DFT results

Calculations on indium antimonide ([001] axis strained uniaxially by -0.5%) with PBE yield a density of 5.385 g/cm^3, an average nearest-neighbour interatomic distance of 2.872 Å, a minimum first-shell distance around In of 2.872 Å, a distance from indium to the furthest atom in its first coordination sphere of 2.872 Å and a mean lateral strain ε_lat of 0.181 %. As measured, unstrained InSb (F-43m) has a density of 5.79 g/cm³ (single crystal, 298 K).

Calculations on Sn2S3Se (P3m1) with PBE+D3(BJ) yield a density of 5.154 g/cm^3, an average nearest-neighbour interatomic distance of 2.664 Å, an a of 3.656 Å, a lattice constant c of 11.48 Å and a mean bond length between the Sn site and its 6 nearest neighbours of 2.675 Å.

Calculations on dititanium carbide (Fd-3m) ((001)-plane biaxial strain: +1.5%) with r2SCAN yield a density of 4.404 g/cm^3, an average nearest-neighbour interatomic distance of 2.096 Å, a minimum first-shell distance around C of 2.096 Å, a distance from carbon to the furthest atom in its first coordination sphere of 2.119 Å and a strain perpendicular to the (001) plane of -1.764 %.

Calculations on Ca2ZrSnO6 (P4/mmm) with PBEsol yield a density of 4.786 g/cm^3, an average nearest-neighbour interatomic distance of 2.191 Å, an a of 5.729 Å, a lattice constant c of 4.081 Å and a mean bond length between the Ca site and its 12 nearest neighbours of 2.872 Å.

With PBEsol, we obtain for CaAl2ZrO6 (P4/mmm) a density of 4.805 g/cm^3, an average nearest-neighbour interatomic distance of 1.967 Å, an a of 3.640 Å, a lattice constant c of 7.338 Å and a mean bond length between the Ca site and its 12 nearest neighbours of 2.683 Å.

With PBEsol, we obtain for VTiSi (F-43m) a density of 4.027 g/cm^3, an average nearest-neighbour interatomic distance of 2.571 Å, an a of 5.937 Å and a mean bond length between the Ti site and its 8 nearest neighbours of 2.571 Å.

With PBE, we obtain for GaAlBN3 (C2221) a density of 4.507 g/cm^3, an average nearest-neighbour interatomic distance of 1.716 Å, an a of 4.293 Å, a lattice parameter b of 12.30 Å, a lattice constant c of 4.173 Å and an average N-site bond length (first coordination sphere) of 1.625 Å.

Calculations on silica (Ima2) ((001)-plane biaxial strain: -0.8%) with PBEsol yield a density of 1.859 g/cm^3, an average nearest-neighbour interatomic distance of 1.614 Å, a minimum first-shell distance around Si of 1.607 Å and a distance from silicon to the furthest atom in its first coordination sphere of 1.624 Å. Experiment gives unstrained SiO2 (amorphous, fused quartz) a density of 2200 kg/m³ (298 K).

Calculations on MgZnO2 (Cm) (P3m1 atomic arrangement) with PBE yield a density of 4.114 g/cm^3 and an average nearest-neighbour interatomic distance of 1.996 Å.

Calculations on spinel cadmium chromium sulfide (Fd-3m) with PBE yield a density of 4.183 g/cm^3, an average nearest-neighbour interatomic distance of 2.437 Å, an a of 10.31 Å and a mean bond length between the Cd site and its 4 nearest neighbours of 2.516 Å. As measured, CdCr2S4 (Fd-3m) has a density of 4.23 g/cm³ (spinel) and a = 10.21 Å (spinel).

With PBEsol, we obtain for KSnH3 (Pm-3m) a density of 3.371 g/cm^3, an average nearest-neighbour interatomic distance of 2.325 Å, an a of 4.295 Å and a mean bond length between the Sn site and its 6 nearest neighbours of 2.147 Å.

With PBE, we obtain for LiS (P-62m) a density of 1.912 g/cm^3, an average nearest-neighbour interatomic distance of 2.368 Å, an a of 6.842 Å, a lattice constant c of 5.013 Å and a mean bond length between the Li site and its 6 nearest neighbours of 2.611 Å.